formula	space group	case	method	result
Ag16SnGe7O24(311)	P1	-	r2SCAN meta-GGA	surface energy γ 0.6 J/m^2
full-Heusler Mn2VSi	-	-	r2SCAN meta-GGA	maximum atomic magnetic moment μ_max 0.87 Bohr magnetons; magnetization 0.26 T; modulus of the electron spin polarization P(E_F) 100 %
Ba3Nb2O8	R-3	spin-restricted	r2SCAN meta-GGA	formation energy per atom -3.2 eV atom⁻¹
Ca7Ag16GaTe16	P-3m1	-	HSEsol	maximum atomic magnetic moment μ_max 0.11 Bohr magnetons; magnetization 0.01 T
Ta8Au	I4/mmm	-	r2SCAN meta-GGA	G 77 GPa; E 205 GPa
Nb3AsTe3	P63/m	-	r²SCAN+rVV10	formation energy per atom -0.6 eV atom⁻¹
TiPt12In3	Im-3m	-	r2SCAN meta-GGA	G 77 GPa; E 208 GPa
PdPt4(110)	I4/m	-	r2SCAN meta-GGA	WF 5.0 eV